Computed values

We ran r2SCAN meta-GGA on a (001)-oriented surface of Ti4ON (P2/m, No. 10) and found that its surface energy is 2.17 J/m2.

We ran r2SCAN meta-GGA on a (01-12)-oriented surface of Zn3InGaO6 (R3m, No. 160) (remark: may be polar) and found that its surface energy is 1.47 J/m2.

When the (101) surface of Sc6MgIr5 (Immm) is calculated with r2SCAN meta-GGA, the surface energy is 1.70 J/m2.

We ran r2SCAN meta-GGA on the (21-34) surface of Pb2TeS (R-3m) and found that its surface energy is 0.25 J/m2.

When a (10-13)-oriented surface of LiBaSb (P63/mmc, No. 194) is calculated with r2SCAN+rVV10 (remark: perhaps lowered by a distortion), the surface energy is 0.71 J/m2.

When a (11-22)-oriented surface of BaSn2 (P-3m1, No. 164) is calculated with r2SCAN meta-GGA, the surface energy is 0.51 J/m2.

When a (121)-oriented surface of Hf3PtN (Pnma, No. 62) is calculated with r2SCAN meta-GGA, the surface energy is 2.28 J/m2.

We ran r2SCAN+U on a (001)-oriented surface of K6Co2O7 (P21/c, No. 14) and found that its surface energy is 0.50 J/m2.

We ran r2SCAN meta-GGA on a (10-10)-oriented surface of LiPd2PtB (P-62m, No. 189) and found that its surface energy is 1.53 J/m2.

When a (001)-oriented surface of Sr2La2O5 (C2/c, No. 15) is calculated with r2SCAN meta-GGA, the surface energy is 0.81 J/m2.

When a (001)-oriented surface of Y5BS4 (C2/m, No. 12) is calculated with r2SCAN meta-GGA, the surface energy is 1.14 J/m2.

When a (001)-oriented surface of Cd2Sn2As3P (C2, No. 5) is calculated with r2SCAN meta-GGA, the surface energy is 0.61 J/m2.

We ran r2SCAN meta-GGA on a (201)-oriented surface of Sc3As2 (Pnma, No. 62) and found that its surface energy is 1.18 J/m2.

We ran r2SCAN meta-GGA on the (100) surface of LiGd2RuO6 (P21/c) and found that its surface energy is 1.20 J/m2.

When a (001)-oriented surface of CuInSnS4 (Imma, No. 74) is calculated with r2SCAN+rVV10, the surface energy is 0.56 J/m2.

When a (110)-oriented surface of La3ScO6 (Ia-3, No. 206) is calculated with r2SCAN meta-GGA, the surface energy is 0.84 J/m2.

We ran r2SCAN meta-GGA on a (10-11)-oriented surface of Zr5Te6 (P-3m1, No. 164) and found that its surface energy is 0.66 J/m2.

When a (100)-oriented surface of TiSnO4 (Cmmm, No. 65) is calculated with r2SCAN+rVV10, the surface energy is 1.54 J/m2.

We ran r2SCAN+rVV10 on a (01-15)-oriented surface of Y4TeS2 (R-3m, No. 166) and found that its surface energy is 0.87 J/m2.

We ran r2SCAN+rVV10 on the (10-14) surface of PbSnTeSe (R3m) and found that its surface energy is 0.35 J/m2.

When the (0001) surface of LiSb4Te7 (P-3m1) is calculated with r2SCAN+rVV10, the surface energy is 0.18 J/m2.

We ran r2SCAN meta-GGA on a (102)-oriented surface of AgMnInTe3 (I-42d, No. 122) (remark: may be polar) and found that its surface energy is 0.49 J/m2.

We ran r2SCAN meta-GGA on a (100)-oriented surface of antiperovskite manganese nickel nitride and found that its surface energy is 1.49 J/m2.

When a (10-12)-oriented surface of Ba2Ge5Si3O18 (P-6, No. 174) is calculated with r2SCAN meta-GGA (remark: may be polar), the surface energy is 1.25 J/m2.

We ran r2SCAN meta-GGA on a (100)-oriented surface of YAu8Al4 (I4/mmm, No. 139) and found that its surface energy is 0.98 J/m2.

When a (021)-oriented surface of Fe2NiB (Pnma, No. 62) is calculated with r2SCAN meta-GGA, the surface energy is 2.55 J/m2.

We ran r2SCAN meta-GGA on the (331) surface of In4AsP3 (P-43m) and found that its surface energy is 0.85 J/m2.

When a (130)-oriented surface of LuMoO4 (C2/c, No. 15) is calculated with r2SCAN meta-GGA, the surface energy is 1.12 J/m2.

When a (01-12)-oriented surface of Ca3SiN3 (R-3, No. 148) is calculated with r2SCAN meta-GGA, the surface energy is 0.99 J/m2.

When a (010)-oriented surface of MgNb3N4 (Cmmm, No. 65) is calculated with r2SCAN meta-GGA, the surface energy is 1.35 J/m2.

We ran r2SCAN+rVV10 on a (1-11)-oriented surface of Cu2ZnGeTe2S2 (P1, No. 1) (remark: may be polar) and found that its surface energy is 0.59 J/m2.

When the (1-10) surface of RbSbBrF3 (P-1) is calculated with r2SCAN+rVV10, the surface energy is 0.23 J/m2.